Formula; Symmetry; Functional; Result
La4SiAs2Se; P2/m; r²SCAN+rVV10; "V_zz(Si) 0.71 ×10²¹ V/m²; electric field gradient asymmetry η at the silicon nucleus 0.86; V_zz(Se) -2.04 ×10²¹ V/m²; electric field gradient asymmetry η at the selenium nucleus 0.35"
CaFe2AsN; Cmcm; r²SCAN; "V_zz(Ca) 2.11 ×10²¹ V/m²; electric field gradient asymmetry η at the calcium nucleus 0.16; absolute value of eQV_zz/h at the calcium nucleus 2.08 MHz; highest nuclear quadrupole resonance frequency of calcium 0.445 MHz; V_zz(Fe) -2.63 ×10²¹ V/m²; electric field gradient asymmetry η at the iron nucleus 0.62"
CuAu3 intermetallic; I4/mmm; r²SCAN; "V_zz(Cu) -0.09 ×10²¹ V/m²; electric field gradient asymmetry η at the copper nucleus 0.00; absolute value of eQV_zz/h at the copper nucleus 0.476 MHz; highest nuclear quadrupole resonance frequency of copper 0.238 MHz"
olivine-type Mg2SiSe4; -; r²SCAN; "V_zz(Si) -0.58 ×10²¹ V/m²; electric field gradient asymmetry η at the silicon nucleus 0.24"
C4H5N9Zn; P21/c; r²SCAN+rVV10; "V_zz(Zn) 2.96 ×10²¹ V/m²; electric field gradient asymmetry η at the zinc nucleus 0.37; absolute value of eQV_zz/h at the zinc nucleus 8.73 MHz; highest nuclear quadrupole resonance frequency of zinc 2.55 MHz"
YMnF5; C2/c; r²SCAN+U; "V_zz(Y) -7.74 ×10²¹ V/m²; electric field gradient asymmetry η at the yttrium nucleus 0.38; V_zz(Mn) 5.93 ×10²¹ V/m²; electric field gradient asymmetry η at the manganese nucleus 0.32; absolute value of eQV_zz/h at the manganese nucleus 47.3 MHz; highest nuclear quadrupole resonance frequency of manganese 13.9 MHz"
Nb3SiN; Cmcm; r²SCAN; "V_zz(Si) -1.11 ×10²¹ V/m²; electric field gradient asymmetry η at the silicon nucleus 0.67; V_zz(N) -1.63 ×10²¹ V/m²; electric field gradient asymmetry η at the nitrogen nucleus 0.65; absolute value of eQV_zz/h at the nitrogen nucleus 0.803 MHz; highest nuclear quadrupole resonance frequency of nitrogen 0.733 MHz"
SrCaPd2Ga4 intermetallic; Amm2; r²SCAN; "V_zz(Sr) 5.26 ×10²¹ V/m²; electric field gradient asymmetry η at the strontium nucleus 0.76; absolute value of eQV_zz/h at the strontium nucleus 38.8 MHz; highest nuclear quadrupole resonance frequency of strontium 6.15 MHz; V_zz(Ca) 2.65 ×10²¹ V/m²; electric field gradient asymmetry η at the calcium nucleus 0.95"
Cu2Ge (copper germanide); Pnma; r²SCAN; "V_zz(Ge) -7.78 ×10²¹ V/m²; electric field gradient asymmetry η at the germanium nucleus 0.71; absolute value of eQV_zz/h at the germanium nucleus 36.9 MHz; highest nuclear quadrupole resonance frequency of germanium 5.89 MHz"
Hf4CoZn3 intermetallic; P4/mmm; r²SCAN; "V_zz(Co) -1.82 ×10²¹ V/m²; electric field gradient asymmetry η at the cobalt nucleus 0.00; absolute value of eQV_zz/h at the cobalt nucleus 18.5 MHz; highest nuclear quadrupole resonance frequency of cobalt 3.96 MHz"
TaW3Mo4 intermetallic; Pmmm; r²SCAN; "V_zz(Ta) -2.42 ×10²¹ V/m²; electric field gradient asymmetry η at the tantalum nucleus 0.67; absolute value of eQV_zz/h at the tantalum nucleus 185 MHz; highest nuclear quadrupole resonance frequency of tantalum 37.8 MHz"
SrNbIr2Al intermetallic; I-4m2; r²SCAN; "V_zz(Sr) 5.32 ×10²¹ V/m²; electric field gradient asymmetry η at the strontium nucleus 0.00; absolute value of eQV_zz/h at the strontium nucleus 39.2 MHz; highest nuclear quadrupole resonance frequency of strontium 6.54 MHz; V_zz(Nb) 4.30 ×10²¹ V/m²; electric field gradient asymmetry η at the niobium nucleus 0.00"
MgCN2; I-42d; r²SCAN; "V_zz(N) 1.89 ×10²¹ V/m²; electric field gradient asymmetry η at the nitrogen nucleus 0.43; absolute value of eQV_zz/h at the nitrogen nucleus 0.933 MHz; highest nuclear quadrupole resonance frequency of nitrogen 0.801 MHz"
Na2PbMnCl6 (sodium lead manganese chloride); R3; r²SCAN+U+rVV10; "V_zz(Pb) 3.25 ×10²¹ V/m²; electric field gradient asymmetry η at the lead nucleus 0.01; V_zz(Mn) 0.152 ×10²¹ V/m²; electric field gradient asymmetry η at the manganese nucleus 0.00; absolute value of eQV_zz/h at the manganese nucleus 1.21 MHz; highest nuclear quadrupole resonance frequency of manganese 0.363 MHz"
Li4FePtO6 (lithium iron platinum oxide); C2; r²SCAN+U; "V_zz(Fe) 0.74 ×10²¹ V/m²; electric field gradient asymmetry η at the iron nucleus 0.06"
Sr2Ni4AlGe3 (strontium nickel aluminum germanide); P-4m2; r²SCAN; "V_zz(Sr) 1.64 ×10²¹ V/m²; electric field gradient asymmetry η at the strontium nucleus 0.60; absolute value of eQV_zz/h at the strontium nucleus 12.1 MHz; highest nuclear quadrupole resonance frequency of strontium 1.96 MHz; V_zz(Al) -1.38 ×10²¹ V/m²; electric field gradient asymmetry η at the aluminum nucleus 0.00"
BaIr2In3 intermetallic; Cmcm; r²SCAN; "V_zz(Ba) -11.0 ×10²¹ V/m²; electric field gradient asymmetry η at the barium nucleus 0.44; absolute value of eQV_zz/h at the barium nucleus 63.0 MHz; highest nuclear quadrupole resonance frequency of barium 32.5 MHz"
Nb3Mo2Mn intermetallic; Cmmm; r²SCAN; "V_zz(Mn) -0.99 ×10²¹ V/m²; electric field gradient asymmetry η at the manganese nucleus 0.03; absolute value of eQV_zz/h at the manganese nucleus 7.90 MHz; highest nuclear quadrupole resonance frequency of manganese 2.37 MHz"
ZnGeF6; Fm-3m; r²SCAN; "V_zz(Zn) 0.00 ×10²¹ V/m²; V_zz(Ge) 0.00 ×10²¹ V/m²; V_zz(F) 18.1 ×10²¹ V/m²; electric field gradient asymmetry η at the fluorine nucleus 0.00"
FrRaNbS4 (francium radium niobium sulfide); P21/m; r²SCAN+rVV10; "V_zz(Fr) 7.85 ×10²¹ V/m²; electric field gradient asymmetry η at the francium nucleus 0.37; V_zz(Ra) -17.8 ×10²¹ V/m²; electric field gradient asymmetry η at the radium nucleus 0.67; V_zz(Nb) -4.12 ×10²¹ V/m²; electric field gradient asymmetry η at the niobium nucleus 0.65"
TlInAl2Cl8; R-3; r²SCAN+rVV10; "V_zz(Al) -0.33 ×10²¹ V/m²; electric field gradient asymmetry η at the aluminum nucleus 0.00; absolute value of eQV_zz/h at the aluminum nucleus 1.17 MHz; highest nuclear quadrupole resonance frequency of aluminum 0.351 MHz"
C13H17ClN4O3; P-1; r²SCAN+rVV10; "V_zz(Cl) 3.53 ×10²¹ V/m²; electric field gradient asymmetry η at the chlorine nucleus 0.38; absolute value of eQV_zz/h at the chlorine nucleus 6.98 MHz; highest nuclear quadrupole resonance frequency of chlorine 3.57 MHz"
BaZn2GaAl; I4mm; r²SCAN; "V_zz(Al) 0.59 ×10²¹ V/m²; electric field gradient asymmetry η at the aluminum nucleus 0.00; absolute value of eQV_zz/h at the aluminum nucleus 2.10 MHz; highest nuclear quadrupole resonance frequency of aluminum 0.629 MHz"
RbLi2Sb (rubidium lithium antimonide); Pmmn; r²SCAN+rVV10; "V_zz(Rb) -2.08 ×10²¹ V/m²; electric field gradient asymmetry η at the rubidium nucleus 0.67; absolute value of eQV_zz/h at the rubidium nucleus 6.72 MHz; highest nuclear quadrupole resonance frequency of rubidium 3.60 MHz; V_zz(Li) 0.26 ×10²¹ V/m²; electric field gradient asymmetry η at the lithium nucleus 0.00"